Simulation summary

In-Ga-Zn oxide (amorphous, 2:3:1 metal atomic ratio), Ga atom (bonded to 4 O; 3.44 Å from the defect) at an O vacancy holding one H (charge -1; as H on metal; the missing O was bonded to 2 In and 2 Ga; nearest metals In at 1.6 Å, In at 2.1 Å, Ga at 2.2 Å, Ga at 2.3 Å and Zn at 3.4 Å) by r2SCAN (remark: such values missed their lab check; a learned potential made the glass; metals trap two of the electrons, and in HSE06 such forms are almost never as stable as charge +1) -> ⁷¹Ga quadrupole coupling C_Q (eQV_zz/h) -19.6 MHz, EFG asymmetry parameter η 0.11
In-Ga-Zn oxide (amorphous, 2:1:2 metal atomic ratio), Ga atom (with a share of the trapped electrons; neighbours O at 1.92, 1.93 and 1.94 Å; nearest metal Zn at 2.45 Å; 1.74 Å from the defect) at an O vacancy (charge 0; the missing O was bonded to 1 In, 1 Ga and 1 Zn; nearest metals Ga at 1.7 Å, Zn at 1.8 Å, Zn at 2.6 Å, In at 2.9 Å and Ga at 3.7 Å) by HSE06 on r2SCAN geometries (remark: such values missed their lab check; a learned potential made the glass) -> ⁷¹Ga quadrupole coupling C_Q (eQV_zz/h) -25.4 MHz, EFG asymmetry parameter η 0.33
amorphous In-Ga oxide (In:Ga = 1:2), Ga atom (with a share of the trapped electrons; neighbours O at 1.89, 1.93 and 1.96 Å; nearest metal Ga at 2.63 Å; 1.49 Å from the defect) at an O vacancy (charge 0; the missing O was bonded to 3 Ga; nearest metals Ga at 1.5 Å, Ga at 1.5 Å, Ga at 2.4 Å, Ga at 3.0 Å and Ga at 3.0 Å) by LAK on r2SCAN geometries (remark: such values missed their lab check; a learned potential made the glass) -> ⁷¹Ga quadrupole coupling C_Q (eQV_zz/h) 11.2 MHz, EFG asymmetry parameter η 0.25
amorphous In-Ga-Zn oxide (In:Ga:Zn = 4:1:1), Ga atom (bonded to 4 O; to 5 O without the defect; 2.49 Å from the defect) at interstitial H (charge -1; as a hydroxyl; nearest metals Ga at 2.5 Å, Ga at 2.5 Å, In at 2.6 Å, In at 2.7 Å and In at 2.8 Å) by HSE06 on r2SCAN geometries (remark: such values missed their lab check; a learned potential made the glass; the structure isn't a minimum in HSE06; metals trap two of the electrons, and in HSE06 such forms are almost never as stable as charge +1) -> ⁷¹Ga quadrupole coupling C_Q (eQV_zz/h) -25.0 MHz
amorphous Ga-Zn oxide (Ga:Zn = 1:2), Ga atom (bonded to 4 O; 3.79 Å from the defect) at an O vacancy (charge +2; the missing O was bonded to 1 Ga and 2 Zn; nearest metals Zn at 1.7 Å, Ga at 2.6 Å, Zn at 3.1 Å, Zn at 3.2 Å and Ga at 3.3 Å) by HSE06 on r2SCAN geometries (remark: such values missed their lab check; a learned potential made the glass) -> ⁷¹Ga quadrupole coupling C_Q (eQV_zz/h) -9.8 MHz
amorphous Ga-Zn oxide (Ga:Zn = 2:1), Ga atom (bonded to 4 O at 1.81 to 1.86 Å) (the lower in coupling of 2 such), defect-free, quenched sample 5 by HSE06 on r2SCAN geometries (remark: such values missed their lab check; a learned potential made the glass) -> ⁷¹Ga quadrupole coupling C_Q (eQV_zz/h) -16.8 MHz
non-crystalline Ga-Zn oxide of metal composition Ga:Zn = 1:1, Ga atom (bonded to 4 O at 1.81 to 1.93 Å), undefected host, quenched structure no. 8 by r2SCAN (remark: such values missed their lab check; a learned potential made the glass; the sign means little, as η is near 1) -> ⁷¹Ga quadrupole coupling C_Q (eQV_zz/h) 12.6 MHz, EFG asymmetry parameter η 0.94
non-crystalline Ga-Zn oxide of metal composition Ga:Zn = 5:1, Ga atom (with a share of the trapped electrons; neighbours O at 1.85, 1.89 and 1.94 Å; nearest metal Ga at 2.42 Å; 1.59 Å from the defect) at an O vacancy holding one H (charge -1; as H on metal; the missing O was bonded to 2 Ga and 1 Zn; nearest metals Ga at 1.6 Å, Ga at 1.6 Å, Zn at 2.3 Å, Ga at 2.9 Å and Ga at 3.1 Å) by LAK on r2SCAN geometries (remark: such values missed their lab check; a learned potential made the glass; metals trap two of the electrons) -> ⁷¹Ga quadrupole coupling C_Q (eQV_zz/h) 21.8 MHz, EFG asymmetry parameter η 0.84
non-crystalline Ga$_2$O$_3$, Ga atom (bonded to 5 O; 3.72 Å from the defect) at an O vacancy (charge +2; the missing O was bonded to 2 Ga; nearest metals Ga at 2.5 Å, Ga at 2.9 Å, Ga at 3.2 Å, Ga at 3.4 Å and Ga at 3.6 Å) by r2SCAN (remark: such values missed their lab check; a learned potential made the glass; includes a lasting rearrangement of the glass; the sign means little, as η is near 1) -> ⁷¹Ga quadrupole coupling C_Q (eQV_zz/h) -19.1 MHz, EFG asymmetry parameter η 0.92
non-crystalline In-Ga oxide of metal composition In:Ga = 2:1, Ga atom (bonded to 4 O; to 5 O without the defect; 3.18 Å from the defect) at an O vacancy holding one H (charge -1; as H on metal; the missing O was bonded to 1 In and 2 Ga; nearest metals In at 1.7 Å, Ga at 1.9 Å, Ga at 2.4 Å, In at 3.2 Å and Ga at 3.4 Å) by LAK on r2SCAN geometries (remark: such values missed their lab check; a learned potential made the glass; it may ionize in a larger cell; metals trap two of the electrons, and in HSE06 such forms are almost never as stable as charge +1; the sign means little, as η is near 1) -> ⁷¹Ga quadrupole coupling C_Q (eQV_zz/h) -19.0 MHz
non-crystalline In-Ga oxide of metal composition In:Ga = 1:5, Ga atom (bonded to 4 O; 3.68 Å from the defect) at an O vacancy holding one H (charge +1; as H on metal; the missing O was bonded to 1 In and 2 Ga; nearest metals Ga at 1.9 Å, Ga at 2.1 Å, In at 2.2 Å, Ga at 3.6 Å and Ga at 3.6 Å) by r2SCAN (remark: such values missed their lab check; a learned potential made the glass) -> ⁷¹Ga quadrupole coupling C_Q (eQV_zz/h) 12.7 MHz, EFG asymmetry parameter η 0.66
amorphous Ga-Zn oxide (Ga:Zn = 1:5), Ga atom (bonded to 4 O; 3.14 Å from the defect) at an O vacancy (charge +2; the missing O was bonded to 1 Ga and 2 Zn; nearest metals Zn at 2.0 Å, Zn at 2.7 Å, Ga at 2.7 Å, Zn at 2.8 Å and Zn at 3.0 Å) by LAK on r2SCAN geometries (remark: such values missed their lab check; a learned potential made the glass; includes a lasting rearrangement of the glass) -> ⁷¹Ga quadrupole coupling C_Q (eQV_zz/h) 14.9 MHz
In-Ga-Zn oxide (amorphous, 1:2:1 metal atomic ratio), Ga atom (bonded to 4 O; 3.55 Å from the defect) at interstitial H (charge -1; as H on metal; nearest metals Zn at 1.6 Å, Ga at 1.8 Å, Ga at 2.6 Å, Ga at 3.2 Å and In at 3.2 Å) by r2SCAN (remark: such values missed their lab check; a learned potential made the glass; usually not the lowest form at this charge; includes a lasting rearrangement of the glass; the sign means little, as η is near 1) -> ⁷¹Ga quadrupole coupling C_Q (eQV_zz/h) -10.8 MHz, EFG asymmetry parameter η 1
amorphous In-Ga-Zn oxide (In:Ga:Zn = 3:2:1), Ga atom (bonded to 3 O and 1 H; to 4 O without the defect; 1.79 Å from the defect) at an O vacancy holding one H (charge +1; as H on metal; the missing O was bonded to 2 In and 2 Ga; nearest metals Ga at 1.8 Å, Ga at 2.1 Å, In at 2.5 Å, In at 2.6 Å and In at 3.6 Å) by r2SCAN (remark: such values missed their lab check; a learned potential made the glass) -> ⁷¹Ga quadrupole coupling C_Q (eQV_zz/h) -36.2 MHz, EFG asymmetry parameter η 0.85